Calculated properties

Within HSE06+D3, orthorhombic I$_3$F in No. 36 is found to have a computed VBM–CBM gap of 2.1 eV.
Within N12, hexagonal BaHSeBr in No. 186 is found to have an elastic tensor component C$_{13}$ of 10.05 GPa, an elastic tensor component C$_{33}$ of 17.69 GPa, an elastic tensor component C$_{44}$ of 8.97 GPa and a VRH Poisson's ratio of 0.385.
Within PET-MAD-S 1.6 (machine-learned potential), Cu2CdGeSe2Te2 in Fmm2 is found to have a volume of 26 A^3/atom.
Within PBEsol, BaAuSn in P-6m2 is found to have a Θ$_D$ (elastic) of 166.0 K.
Within r²SCAN, monoclinic cobalt palladium iridium germanide (CoPd$_2$IrGe$_8$) in No. 5 (3 GPa) is found to have a longest Ir bond length in the first coordination shell of 2.736 Å and a volumetric change of -2.101 %.
defect chalcopyrite cadmium aluminum selenide was studied in GLLB-SC (remark: doubtful), where its m$_h$* (harmonic average over directions) equals 0.521 mₑ.
Within PBEsol, NbW2CN2 in Amm2 (-1% uniaxial strain along [100]) is found to have a volume of 10 A^3/atom.
orthorhombic gold sodium sulfide (AuNaS) in No. 63 was studied in PET-OMAD-S (machine-learned potential), where its formation enthalpy equals -0.6 eV/atom.
tetragonal PtCo$_4$V$_2$GeSi$_4$ in No. 107 was studied in PBEsol, where its magnetic moment equals 0.2 Bohr magnetons per atom.
tetragonal calcium tin oxide (Ca$_4$Sn$_3$O$_{10}$) in No. 139 was studied in AM05 (remark: doubtful: it includes the strain energy of another functional's geometry), where its formation enthalpy equals -2.2 eV/atom.
orthorhombic Hf-Ta compound HfTa$_4$ in No. 69 was studied in r²SCAN, where its mass density equals 15.96 g cm⁻³, its mean nearest-neighbour (NN) spacing equals 2.844 Å, its lattice parameter a equals 3.352 Å, its b equals 4.731 Å, its c lattice constant equals 23.68 Å and its average of the 8 shortest interatomic distances from the Hf site equals 2.947 Å.
cubic NbSnSrNaO$_6$ in No. 216 was studied in MACE-MPA-0 (machine-learned potential), where its formation enthalpy equals -2.5 eV/atom.
Within HSE06, orthorhombic W-Cu compound WCu in No. 51 is found to have a density of states within about 0.2 eV of the Fermi energy of 0.455 states/eV per atom and an average band velocity magnitude at E$_F$ of 5.641 10⁵ m/s.
Within r2SCAN+D3(BJ), Sn2S3Se in P3m1 (+2% biaxial strain in the (0001) plane) is found to have a lattice parameter a of 3.774 Å, a c lattice constant of 23.70 Å, a mass density of 4.687 g cm⁻³, a mean nearest-neighbour (NN) spacing of 2.618 Å, a smallest first-neighbour distance of sulfur of 2.601 Å and a longest S bond length in the first coordination shell of 2.606 Å.
Within SevenNet-0 (machine-learned potential), trigonal TaHf$_3$S$_2$Se$_4$Te$_2$ in No. 156 (remark: doubtful: it includes the strain energy of another functional's geometry) is found to have a formation enthalpy of -1.1 eV/atom.
rhombohedral vanadium manganese cobalt silicide (V$_2$Mn$_3$CoSi$_2$) in No. 160 was studied in PBEsol, where its lowest zone-center optical phonon frequency (negative if imaginary) equals 191.0 cm-1.
rock-salt caesium chloride was studied in PBEsol, where its direction-averaged optical dielectric constant equals 2.501, its long-wavelength index of refraction (isotropic average) equals 1.581 and its signed birefringence (n$_ε$ − n$_ω$) equals 0.000. As measured, it has a refractive index of 1.534 (at 589 nm, 6-coordinate polymorph). As measured, CsCl (Pm-3m) has an electronic permittivity of 2.6 (square of refractive index).
orthorhombic CdAg$_2$SiSe$_4$ in No. 31 was studied in MACE-MPA-0+D3(BJ) (machine-learned potential), where its formation enthalpy equals -0.3 eV/atom.
Within MACE-MPA-0 (machine-learned potential), cubic W-Cd compound WCd$_{12}$ in No. 204 is found to have a polycrystalline P-wave velocity of 2.855 km s⁻¹, a S-wave velocity of the polycrystalline material of 1.223 km s⁻¹ and a Θ$_D$ (elastic) of 146.4 K.
Within HSE12, orthorhombic WNbTa$_6$C$_4$N$_4$ in No. 42 is found to have a computed VBM–CBM gap of 0.0 eV.
Within PBEsol+D3(BJ), monoclinic C$_2$I$_6$Se in No. 11 (3 GPa) (remark: doubtful: the gap is so narrow that the bands may be crossed or inverted) is found to have a computed E$_g$ (direct) of 0.226 eV.
Within PET-OMat-S (machine-learned potential), tetragonal Ta-Nb compound Ta$_4$Nb$_3$ in No. 139 is found to have a lowest zone-center optical phonon frequency (negative if imaginary) of 32.34 cm-1.
Within HSE06, Pb3Ag2Zn2P4 in P-3m1 is found to have a density of states within about 0.4 eV of the Fermi energy of 0.106 states/eV per atom.
Within HSE06, monoclinic Cd$_2$Ag$_4$SiGeS$_8$ in No. 6 ((001) plane strained biaxially by -1%) is found to have a volume of 23 A^3/atom.
trigonal Hf-Ni-Zn-Al compound Hf$_2$Ni$_4$ZnAl in No. 164 was studied in HSE06, where its lowest zone-center optical phonon frequency (negative if imaginary) equals 89.72 cm-1.
tetragonal Ta$_2$Sc$_3$N$_5$O$_2$ in No. 139 was studied in SCAN (remark: doubtful: it includes the strain energy of another functional's geometry), where its formation enthalpy equals -1.8 eV/atom.
trigonal cesium potassium phosphide (CsK$_5$P$_2$) in No. 156 was studied in HSE06, where its computed VBM–CBM gap equals 0.7 eV.
Within WC, Ti8SiGeC4S2 in Imm2 is found to have a density of states within about 0.4 eV of the Fermi energy of 0.371 states/eV per atom.
rhombohedral COTe in No. 160 (-1% [11$\bar{2}$0] uniaxial strain) was studied in HSE06+D3 (remark: doubtful), where its conduction-band effective mass equals 1.13 mₑ.
monoclinic Mn-Pd compound Mn$_3$Pd$_4$ in No. 12 was studied in PET-OMat-S (machine-learned potential) (remark: not the ground state), where its lowest zone-center optical phonon frequency (negative if imaginary) equals 93.23 cm-1.
Within WC, Ba3PbO4 in Amm2 is found to have a computed E$_g$ (direct) of 2.336 eV.
Within LDA, trigonal ZrHf$_2$Se$_4$Te$_2$ in No. 164 is found to have a density of states within about 0.2 eV of the Fermi energy of 0.204 states/eV per atom.